Calculated properties

formula	case	method	remark	result
reaction of the OH⁻ anion with Hf(OH)3–OHf(OH)3 (model compound for HfO2) that cleaves the Hf–O linkage in water	explicit solvation by 4 extra waters, 1 molar etchant, hydrolytic mechanism	ωB97M-V/C-PCM//B3LYP-D4	this method missed its lab check; the change with temperature is unreliable; the metal has fewer neighbors than in many solids, so may react far more easily than its film; the metal may hold too few waters; ωB97M-V's barriers on metals are below measured ones; forms with a further bridge, which can be much lower, were left out	log₁₀(k_TST/s⁻¹) per bond (80 °C, [etchant] = 1 M) 2.8
clean Mo(110) vs. SiOCH modelled as methylated a-SiO2 with 2.8 Si-CH3/nm² and 1.4 OH/nm²	initial uptake of bis(ethylcyclopentadienyl)ruthenium after the inhibitor pyridine (100 Pa; a layer with a one-molecule gap in each cell wherever it stays), p_precursor = 10 Pa	transition-state theory on r2SCAN+rVV10 (no better than guessing on published processes)	this method missed its lab check on sticking probabilities; first steps on ideal surfaces, not a film's selectivity; one patch of a glass that a learned potential made; the limits are for a further step that takes 1 s or no time; the slab may have a lower form; this approach missed its lab check on selectivity; uptake on Mo(110) may be too high; uptake on SiOCH may be too high	lower bound on log10 of the ratio of uptake rates, Mo(110) to SiOCH, at 150 °C 12.7; upper bound for the uptake rate on Mo(110) relative to that on SiOCH, as log10, at 150 °C 16.7
gaseous Pd(hfac)	name: (hexafluoroacetylacetonato)palladium	binary-encounter-Bethe (BEB) theory on Hartree-Fock orbitals with an ωB97M-V threshold	not checked against measurements; its ionization threshold is unsure; Hartree-Fock's electronic state may differ from DFT's	maximum of the total ionization cross section σ_ion(E) for electron collisions 20.1 Å²; E(σ_max) for electron-impact ionization 108 eV
Σ43 (761)[-111] symmetric tilt grain boundary in bcc W	-	DFT (r2SCAN)	not checked against measurements	work of separation from the relaxed surface energies of the pristine crystal 5.19 J m-2; work of separation of the perfect crystal along the grain boundary planes 7.37 J m-2